LDA gives ordered CsCuTe0.5Se0.5 [Pm] (remark: doubtful: it includes the strain energy of another functional's geometry) an E_mix (ref. CsCuSe and CsCuTe, both Cmcm) of 4.531 meV per atom.